DFT results

crystal; symmetry; case; functional; remark; result
Al2Te2S3; C2/m; in the Ga2Te2S3 lattice; rev-vdW-DF2; -; hole mass (harmonic mean over directions) 0.231 m_e
Ge2H12B2N2; P2_1/c; -; TASK; doubtful; hole mass (harmonic mean over directions) 2.373 m_e
Y2CuAgO4; P-6m2; -; DFT-LDA; doubtful; hole mass (harmonic mean over directions) 5.865 m_e
C6N6Te3; P2_1/m; -; rVV10; -; hole mass (harmonic mean over directions) 0.553 m_e
Ca2Lu2O5; P4/mmm; -; r²SCAN; doubtful; hole mass (harmonic mean over directions) 1.847 m_e
CdKRbO2; I4mm; biaxially strained by +3% in the (001) plane; DFT-LDA; -; hole mass (harmonic mean over directions) 2.313 m_e
Ag2Sr2SeTeF2; Cmm2; -; GGA-PBEsol; -; "hole mass (harmonic mean over directions) 0.463 m_e; shear modulus (Hill average) 25.34 GPa; Young's modulus (Hill average) 66.13 GPa; highest zone-centre vibration of the computed cell 294.0 cm⁻¹; energy relative to the P4mm order 2.183 meV/atom; Poisson's ratio (Hill average) 0.305"
W3MoSr6O18; R3; -; r²SCAN; doubtful; hole mass (harmonic mean over directions) 6.404 m_e
BiNa2Rb; Pmmn; -; r²SCAN; doubtful: the gap is so narrow that the bands may be inverted; hole mass (harmonic mean over directions) 0.165 m_e
C10H6I2N2O4; P-1; -; r²SCAN+D4; -; hole mass (harmonic mean over directions) 3.628 m_e
Cu2GaAlO4; P-3m1; +1.6% biaxial strain in the (0001) plane; DFT-LDA; doubtful; hole mass (harmonic mean over directions) 1.236 m_e
NbTaCs6Po8; P-43m; -; r²SCAN; -; "hole mass (harmonic mean over directions) 0.960 m_e; median energy of the optical transitions 4.266 eV"